When the (100) facet of distrontium cuprate (Immm) (d_slab = 3.6 Å) is calculated with GGA-PBE, the mean NN distance is 2.092 Å, the slab thickness between the outermost nuclei is 2.420 Å and the minimum nearest-neighbour distance is 1.940 Å.

When ordered PtGe0.5Si0.5 (P21/m) is calculated with GGA-PBEsol, the heat of formation is -0.6 eV per atom.

We ran GGA-PBEsol on the (010) facet of ordered In0.5Ga0.5N (Pmc21) (d_slab = 5.9 Å) and found that its electron affinity (EA) is 4.4 eV.

We ran HSEsol on a (100)-oriented slab of magnesium metasilicate (slab thickness of about 12 Å, surface indexed in the ordered cell) and found that its electron affinity (EA) is 2.7 eV.

When a (100)-oriented slab of hafnium oxide (with a thickness of about 7 Å) is calculated with GGA-PBEsol, the E_vac − E_VBM is 5.8 eV.

When the (001) facet of B27 titanium monosilicide (d_slab = 7.4 Å) is calculated with r²SCAN, the electron work function is 4.1 eV.

We ran PBE+D3(BJ) on the (11-20) facet of ordered InP0.5As0.5 (R3m) (d_slab = 8.5 Å) and found that its E_vac − E_VBM is 5.0 eV.

When a N substitutional on B (N_B) (site 1 of 2) in Sc3YB8 (P6/mmm) (1/16 substitution) is calculated with AM05, the electronic DOS in a window of about ±0.4 eV centered on the Fermi energy is 0.289 states/eV per atom.